Simulation summary

Crystal	Space group	Case	Theory	Remark	Result
hexagonal Zr<sub>2</sub>BiAs	P6<sub>3</sub>/mmc, no. 194	substitutional Sb impurity at the Bi site, 1 in 8	EV93	-	density of states within about 0.4 eV of the Fermi level 0.348 states/eV per atom
NbWIr3Co3	Amm2	Rh substituting for Ir (site 1 of 2), 1 in 12	r2SCAN meta-GGA	-	density of states within about 0.4 eV of the Fermi level 0.542 states/eV per atom; spin polarisation near the Fermi level -22.52 %; net spin moment of the cell 11.4 μB; largest spin moment on one atom 1.371 μB
orthorhombic TaNb<sub>2</sub>WSe<sub>8</sub>	Imm2, no. 44	-	r2SCAN+D3(BJ)	doubtful: the cell's symmetry or starting geometry may have kept it from a lower structure	density of states within about 0.4 eV of the Fermi level 0.566 states/eV per atom
monoclinic B<sub>5</sub>N<sub>3</sub>As<sub>2</sub>	Cm, no. 8	substitutional Al impurity at the B site (site 3 of 5), 6.67% Al	DFT (PBEsol)	-	density of states within about 0.4 eV of the Fermi level 0.094 states/eV per atom
tetragonal Mg<sub>10</sub>NiRh<sub>7</sub>Bi<sub>2</sub>	I4/mmm, no. 139	far pair	DFT (PBEsol)	-	density of states within about 0.4 eV of the Fermi level 0.530 states/eV per atom
tetragonal Ni<sub>2</sub>B (dinickel boride)	I4/mcm, no. 140	substitutional Cd impurity at the Ni site, 1 in 16	HSE06 hybrid DFT	-	density of states within about 0.4 eV of the Fermi level 0.349 states/eV per atom
tetragonal La<sub>2</sub>Cu<sub>4</sub>GeSb<sub>3</sub>	P-4m2, no. 115	-	vdW-DF3-opt2	-	density of states within about 0.4 eV of the Fermi level 0.225 states/eV per atom
orthorhombic In<sub>3</sub>GaN<sub>2</sub>As<sub>2</sub>	Amm2, no. 38	neutral As vacancy, 32-atom cell	HSE06 hybrid DFT	-	density of states within about 0.4 eV of the Fermi level 0.126 states/eV per atom